DFT results

formula  system  method  surface energy [J/m2]  experimental value
(001)-oriented rock-salt NbC surface  17.9 Å thick film  PBE  1.4  NbC (Fm-3m): mean surface energy = 2.35 J/m²